Simulation summary

ωB97X-D3(BJ) run on gas-phase formation of Mo(C₂H₅)Cl₃ and Zn(C₂H₅)Cl from MoCl₄ and Zn(C₂H₅)₂ via ligand exchange finished: entropy of reaction at 298 K and 1 bar = 11.8 J/(mol K), zero-point vibrational energy contribution to the heat of reaction = 0.4 kJ mol⁻¹
ωB97X-D3(BJ) run on gas-phase oxidative addition IrCp(CO) + H2 → IrH2Cp(CO) finished: entropy of reaction at 298 K and 1 bar = -138.4 J/(mol K), zero-point vibrational energy contribution to the heat of reaction = 21.3 kJ mol⁻¹
ωB97X-D3(BJ) run on gas-phase reaction Ru(EtCp)(dmpd) + Si(OH)(NH2)3 → Ru(OSi(NH2)3)(dmpd) + EtCpH, second reactant: a molecular model of a silanol on nitride; surface modeled: silicon nitride; EtCpH: 1-ethylcyclopentadiene, dmpd: 2,4-dimethylpentadienyl (remark: the new group bends back onto the metal, which a surface may not allow) finished: entropy of reaction at 298 K and 1 bar = 10.4 J/(mol K), zero-point vibrational energy contribution to the heat of reaction = -0.8 kJ mol⁻¹
ωB97X-D3(BJ) run on gas-phase insertion Pt(MeCp)(CH3)3 + SiH2 → Pt(SiH2CH3)(MeCp)(CH3)2 finished: entropy of reaction at 298 K and 1 bar = -175.6 J/(mol K), zero-point vibrational energy contribution to the heat of reaction = 17.9 kJ mol⁻¹
ωB97X-D3(BJ) run on gas-phase reaction Al(CH3)3 + B(OH)(OSiH3)2 → Al(OB(OSiH3)2)(CH3)2 + CH4, second reactant: a molecular model of boron's hydroxyl; surface modeled: silica (remark: the new group bends back onto the metal, which a surface may not allow) finished: entropy of reaction at 298 K and 1 bar = -42.3 J/(mol K), zero-point vibrational energy contribution to the heat of reaction = 2.2 kJ mol⁻¹
ωB97X-D3(BJ) run on gas-phase reaction HCl + SiF(OSiH3)3 → HF + SiCl(OSiH3)3, second reactant: a molecular model of a fluoride; surface modeled: silica finished: entropy of reaction at 298 K and 1 bar = 16.2 J/(mol K), zero-point vibrational energy contribution to the heat of reaction = 2.4 kJ mol⁻¹
ωB97X-D3(BJ) run on the gas-phase abstraction MoO2Br2 + SiCl3 → MoO2Br + SiBrCl3 finished: entropy of reaction at 298 K and 1 bar = 8.3 J/(mol K), zero-point vibrational energy contribution to the heat of reaction = -0.2 kJ mol⁻¹
ωB97X-D3(BJ) run on reaction of Ni(CH₂CHCH₂)₂ with CH₃OH to form Ni(CH₂CHCH₂)(CH₃O) and CH₃CHCH₂ in the gas phase finished: entropy of reaction at 298 K and 1 bar = 40.5 J/(mol K), zero-point vibrational energy contribution to the heat of reaction = -2.0 kJ mol⁻¹
ωB97X-D3(BJ) run on gas-phase reaction HN(CH3)2 + Si(NH2)(OSiH3)3 → NH3 + Si(OSiH3)3(N(CH3)2), second reactant: a molecular model of an amino group on oxide; surface modeled: silicon oxynitride finished: entropy of reaction at 298 K and 1 bar = -25.3 J/(mol K), zero-point vibrational energy contribution to the heat of reaction = -3.5 kJ mol⁻¹
ωB97X-D3(BJ) run on the gas-phase reaction Ru(C2H5)Cp(CO)2 + Si(O)(OSiH3)3 → Ru(CH3CH)Cp(CO)2 + Si(OH)(OSiH3)3, second reactant: a molecular model of a non-bridging oxygen, which is an Si-O radical; surface modeled: silica finished: entropy of reaction at 298 K and 1 bar = 4.4 J/(mol K), zero-point vibrational energy contribution to the heat of reaction = -6.7 kJ mol⁻¹
ωB97X-D3(BJ) run on the gas-phase abstraction AlH(CH3)2 + CH3 → Al(CH3)2 + CH4 finished: entropy of reaction at 298 K and 1 bar = -15.3 J/(mol K), zero-point vibrational energy contribution to the heat of reaction = 20.7 kJ mol⁻¹
ωB97X-D3(BJ) run on gas-phase abstraction Ir(EtCp)(chd) + CH3 → Ir(cyclo[C(CH2CH2)CHCHCHCH])(chd) + CH4, chd: 1,3-cyclohexadiene finished: entropy of reaction at 298 K and 1 bar = -1.3 J/(mol K), zero-point vibrational energy contribution to the heat of reaction = 0.2 kJ mol⁻¹
ωB97X-D3(BJ) run on gas-phase abstraction Ru(C2H5)Cp(CO)2 + NH2 → Ru(C2H4)Cp(CO)2 + NH3 finished: entropy of reaction at 298 K and 1 bar = 10.5 J/(mol K), zero-point vibrational energy contribution to the heat of reaction = 1.0 kJ mol⁻¹
ωB97X-D3(BJ) run on gas-phase reaction Si(CH3)3(NHSi(CH3)3) + HOSiH2OSiH2OH → Si(CH3)3(OSiH2OSiH2OH) + Si(CH3)3(NH2), second reactant: a molecular model of a pair of neighbouring silanols; surface modeled: silica finished: entropy of reaction at 298 K and 1 bar = 0.6 J/(mol K), zero-point vibrational energy contribution to the heat of reaction = 1.3 kJ mol⁻¹
ωB97X-D3(BJ) run on the gas-phase insertion Si(CH3)3(N(CH3)2) + SiH2 → CH3N(CH3)Si(CH3)2SiH2CH3 finished: entropy of reaction at 298 K and 1 bar = -151.8 J/(mol K), zero-point vibrational energy contribution to the heat of reaction = 15.7 kJ mol⁻¹
ωB97X-D3(BJ) run on gas-phase reaction MoOCl4 + Si(CH3)(OSiH3)3 → MoO(CH3)Cl3 + SiCl(OSiH3)3, second reactant: a molecular model of a methyl; surface modeled: a low-k organosilicate finished: entropy of reaction at 298 K and 1 bar = 35.0 J/(mol K), zero-point vibrational energy contribution to the heat of reaction = -0.3 kJ mol⁻¹
ωB97X-D3(BJ) run on gas-phase reaction HfI4 + Si(O)(OSiH3)2 → Hf(OSiI(OSiH3)2)I3, second reactant: a molecular model of a silanone, which is an Si=O; surface modeled: silica finished: entropy of reaction at 298 K and 1 bar = -169.8 J/(mol K), zero-point vibrational energy contribution to the heat of reaction = 4.9 kJ mol⁻¹
ωB97X-D3(BJ) run on gas-phase oxygen transfer Ru(chd)(CO)2 + N2O → RuO(chd)(CO)2 + N2, chd: 1,3-cyclohexadiene (remark: a species has a lower, rearranged form) finished: entropy of reaction at 298 K and 1 bar = 6.7 J/(mol K), zero-point vibrational energy contribution to the heat of reaction = -7.5 kJ mol⁻¹
ωB97X-D3(BJ) run on gas-phase reaction RuCp2 + Si(OH)3(Si(OH)3) → Ru(Si(OH)3)Cp + Si(OH)3(cyclo[CHCHCHCHCH]), second reactant: a molecular model of an oxygen vacancy, which is an Si-Si bond; surface modeled: silica (remark: the new group bends back onto the metal, which a surface may not allow) finished: entropy of reaction at 298 K and 1 bar = 39.6 J/(mol K), zero-point vibrational energy contribution to the heat of reaction = -3.7 kJ mol⁻¹
ωB97X-D3(BJ) run on reaction of TaF₅ with CH₃OH to form Ta(CH₃O)F₄ and HF in the gas phase finished: entropy of reaction at 298 K and 1 bar = -4.3 J/(mol K), zero-point vibrational energy contribution to the heat of reaction = -6.0 kJ mol⁻¹
ωB97X-D3(BJ) run on the gas-phase reaction SiCl(CH3)3 + SiH3OSiOSiH3 → Si(CH3)3(SiCl(OSiH3)2), second reactant: a molecular model of a twofold Si, which is a silylene; surface modeled: silica finished: entropy of reaction at 298 K and 1 bar = -157.5 J/(mol K), zero-point vibrational energy contribution to the heat of reaction = 5.4 kJ mol⁻¹
ωB97X-D3(BJ) run on gas-phase reaction HN(CH3)2 + SiF(OSiH3)3 → HF + Si(OSiH3)3(N(CH3)2), second reactant: a molecular model of a fluoride; surface modeled: silica finished: entropy of reaction at 298 K and 1 bar = -19.1 J/(mol K), zero-point vibrational energy contribution to the heat of reaction = -8.8 kJ mol⁻¹
ωB97X-D3(BJ) run on gas-phase reaction HfCp2Cl2 + SiH(NH2)3 → HfHCpCl2 + Si(NH2)3(cyclo[CHCHCHCHCH]), second reactant: a molecular model of a hydride on nitride; surface modeled: silicon nitride finished: entropy of reaction at 298 K and 1 bar = 34.4 J/(mol K), zero-point vibrational energy contribution to the heat of reaction = -10.1 kJ mol⁻¹
ωB97X-D3(BJ) run on gas-phase reaction HfCl4 + Si(NH2)(OSiH3)3 → Hf(NHSi(OSiH3)3)Cl3 + HCl, second reactant: a molecular model of an amino group on oxide; surface modeled: silicon oxynitride (remark: the pair has a much lower bound form, so the molecule may stay on the site instead; the new group bends back onto the metal, which a surface may not allow) finished: entropy of reaction at 298 K and 1 bar = -54.0 J/(mol K), zero-point vibrational energy contribution to the heat of reaction = -9.1 kJ mol⁻¹
ωB97X-D3(BJ) run on gas-phase ligand exchange Ru(dmpd)2 + Al(CH3)3 → Ru(dmpd)(CH3) + Al(dmpd)(CH3)2, dmpd: 2,4-dimethylpentadienyl finished: entropy of reaction at 298 K and 1 bar = 51.6 J/(mol K), zero-point vibrational energy contribution to the heat of reaction = -8.7 kJ mol⁻¹
ωB97X-D3(BJ) run on gas-phase formation of BHCl₂ and SiH₃SiH₂Cl from BCl₃ and Si₂H₆ via ligand exchange finished: entropy of reaction at 298 K and 1 bar = 26.0 J/(mol K), zero-point vibrational energy contribution to the heat of reaction = 4.4 kJ mol⁻¹
ωB97X-D3(BJ) run on gas-phase oxidative addition Ir(C2H4)Cp + Si2H6 → Ir(C2H4)(SiH3)2Cp finished: entropy of reaction at 298 K and 1 bar = -180.4 J/(mol K), zero-point vibrational energy contribution to the heat of reaction = 16.3 kJ mol⁻¹
ωB97X-D3(BJ) run on gas-phase reaction CH3C(O)OH + SiH(NH2)3 → H2 + Si(NH2)3(OC(O)(CH3)), second reactant: a molecular model of a hydride on nitride; surface modeled: silicon nitride finished: entropy of reaction at 298 K and 1 bar = -58.8 J/(mol K), zero-point vibrational energy contribution to the heat of reaction = -19.0 kJ mol⁻¹
ωB97X-D3(BJ) run on gas-phase reaction between NbBr₅ and SiH₂ yielding the insertion product Nb(SiH₂Br)Br₄ (remark: the bond is only partly broken in the product) finished: entropy of reaction at 298 K and 1 bar = -158.9 J/(mol K), zero-point vibrational energy contribution to the heat of reaction = 17.6 kJ mol⁻¹
ωB97X-D3(BJ) run on gas-phase oxidative-addition pathway from Co(CH₂CHCH₂)(CO)₂ + NH₃ to CoH(CH₂CHCH₂)(NH₂)(CO)₂ (remark: a species has a lower, rearranged form) finished: entropy of reaction at 298 K and 1 bar = -154.8 J/(mol K), zero-point vibrational energy contribution to the heat of reaction = 3.5 kJ mol⁻¹
ωB97X-D3(BJ) run on homogeneous gas-phase ligand metathesis ZrCl₄ + SiH₃N(CH₃)₂ → Zr(N(CH₃)₂)Cl₃ + SiH₃Cl finished: entropy of reaction at 298 K and 1 bar = 4.2 J/(mol K), zero-point vibrational energy contribution to the heat of reaction = -1.4 kJ mol⁻¹
ωB97X-D3(BJ) run on gas-phase silylation Si(CH3)3(N(CH3)2) + Si2H6 → CH3Si(CH3)2SiH3 + SiH3N(CH3)2 finished: entropy of reaction at 298 K and 1 bar = 13.3 J/(mol K), zero-point vibrational energy contribution to the heat of reaction = 1.8 kJ mol⁻¹